DFT results

- diamond cubic Si in Fd-3m, S on Si's site next to S on Si's site, charge +1, spin 1/2, about D3d symmetry, nucleus: Si with 4 Si at 2.35 to 2.36 Å, 4.51 Å from the atom with the most spin, mean of 6 alike: r2SCAN on HSE06 geometries (remark: probably depends on the cell's size; sensitive to the k-mesh) site spin magnetisation (Voronoi-cell integration) 0.001 electrons
- hexagonal La2O3 in No. 164, N(O)-Si(La) pair, charge +1, spin 1/2, on the O site with 6 La at a mean 2.73 Å, about Cs symmetry, nucleus: La with 6 O at 2.39 to 2.73 Å and 1 N at 2.41 Å, 2.41 Å from the atom with the most spin: DD-PBE0 on HSE06 geometries (remark: this charge is never the stable one) site spin magnetisation (Voronoi-cell integration) 0.060 electrons
- m-HfO2, Ag(i), charge +2, spin 1/2, about Ci symmetry, nucleus: Hf with 7 O at 2.03 to 2.25 Å and 1 Ag at 2.59 Å, 2.59 Å from the atom with the most spin, mean of 2 alike: r2SCAN on HSE06 geometries site spin magnetisation (Voronoi-cell integration) -0.007 electrons
- 4H-SiC, Mg(Si)-Sc(Si) pair, 4H polytype, charge -1, spin 1, on the hexagonal site of Si and the quasi-cubic site of Si, about C1 symmetry, nucleus: C with 2 Si at 1.80 to 1.81 Å, 1 Mg at 2.09 Å and 1 Sc at 2.10 Å, with the most spin: r2SCAN on HSE06 geometries (remark: the ground state is unsure) site spin magnetisation (Voronoi-cell integration) 0.577 electrons
- monoclinic ZrO2 in No. 14, F(O)-Ti(Zr) pair, charge -1, spin 1, on the O site with 3 Zr at a mean 2.09 Å, about C1 symmetry, nucleus: Zr with 7 O at 2.09 to 2.27 Å, 3.28 Å from the atom with the most spin: r2SCAN on HSE06 geometries site spin magnetisation (Voronoi-cell integration) 0.044 electrons
- Ge, In(Ge)-S(Ge) pair, at the measured lattice, charge 0, spin 1/2, about C3v symmetry, nucleus: In with 3 Ge at 2.56 Å and 1 S at 2.65 Å, part of the defect, 4.03 Å from the atom with the most spin: HSE (remark: the cell is far too small for this state; sensitive to the k-mesh) site spin magnetisation (Voronoi-cell integration) 0.009 electrons, l = 0 projected spin population in the atom's PAW sphere 0.001 electrons, l = 1 component of the spin population in the atom's PAW sphere 0.004 electrons
- HfZrO4 in Pc, W on Hf's site next to interstitial H, polar orthorhombic phase, Hf and Zr in alternate (001) planes, charge -2, spin 1/2, about C1 symmetry, nucleus: Hf with 7 O at 2.03 to 2.31 Å, 3.83 Å from the atom with the most spin: DD-PBE0 on HSE06 geometries site spin magnetisation (Voronoi-cell integration) 0.001 electrons
- C-type Y2O3, F(O)-Zr(Y) pair, charge -1, spin 1/2, on the Y site with 6 O at a mean 2.28 Å, about C1 symmetry, nucleus: Y with 5 O at 2.22 to 2.35 Å and 1 F at 2.31 Å, with the most spin: DD-PBE0 on HSE06 geometries site spin magnetisation (Voronoi-cell integration) 0.202 electrons